AgAuCu4 (C2/m), 2 + 2 superlattice / r²SCAN / ΔHf: 0.03 eV per atom
HfI2Cl (Ama2) / vdW-DF (remark: doubtful: it includes the strain energy of another functional's geometry) / ΔHf: -1.48 eV per atom
TaNbAu6Zn4 (P4/mmm), 1 + 1 superlattice / MACE-MPA-0 (machine-learned potential) / ΔHf: -0.17 eV per atom
Y5C (R-3m) / SevenNet-0 (machine-learned potential) / ΔHf: -0.17 eV per atom
SrMg2Sn2 (I4/mmm) / PET-OMat-S (machine-learned potential) / ΔHf: -0.43 eV per atom
Na2Sr2ZnHgBi2 (P-4m2), 2:2 superlattice / PET-MAD-S 1.6 (machine-learned potential) / ΔHf: -0.58 eV per atom
Pb2Sb2O4ICl (Amm2) / MACE-MPA-0 (machine-learned potential) / ΔHf: -1.36 eV per atom
Ti2Co3Ir3 (R-3m), 1:1 superlattice / SOGGA / ΔHf: -0.47 eV per atom